Computed values

- La2Si2O7(001) [P2_1/c] with a LaCuOS(001) [P4/nmm] overlayer: r²SCAN+rVV10 with HSE06 band edges hole barrier from the film into the substrate 2.63 eV, electron barrier from the substrate into the film -1.46 eV
- I4/mmm Ba2ZrS4(001) on P63/mmc YCuO2(10-10): r²SCAN+rVV10 with HSE06 band edges hole barrier from the film into the substrate 0.27 eV, electron barrier from the substrate into the film -2.30 eV
- Pnma YF3(111) on Im-3m Nb(110): r²SCAN+rVV10 (remark: this method missed its lab check) static dielectric constant κ of the film's parent bulk crystal perpendicular to the interface 11.2, electronic contribution to the film material's bulk dielectric constant along the normal 2.57
- Hf2Ga contact to AlGaN2(000-1): r²SCAN with HSE06 band edges (remark: this method failed its lab check) electron injection barrier 2.46 eV, hole injection barrier 1.73 eV
- Cu3Au(111)/CaF2(110) stack: r²SCAN+rVV10 separation between the metal and substrate slabs 2.37 Å
- Ir(111) on PtCoO2(11−20) (delafossite structure): r²SCAN+rVV10 work of separation W_sep 2.73 J/m2, work of adhesion Wad (at most 2γ_metal) 2.73 J/m2, equilibrium wetting angle θeq 93 degrees, separation between the metal and substrate slabs 2.13 Å
- carbon replacing silicon at the interface between IrSi(001) and Si(111), 1.3×10¹⁴ per cm²: DFT-r2SCAN (remark: another sort of site lies lower; an idealized interface; this method failed its lab check) n-type Schottky barrier height 0.61 eV, φB,p 0.17 eV
- bilayer Mg2Al2Te5: r²SCAN+rVV10 (remark: this method failed a lab check: work of separation) ideal work of separation 0.229 J/m2